DFT results

Crystal  Symmetry  Functional  net spin moment [μ_B/atom]
Na2MgSnTe4  C2  r2SCAN+rVV10  0.00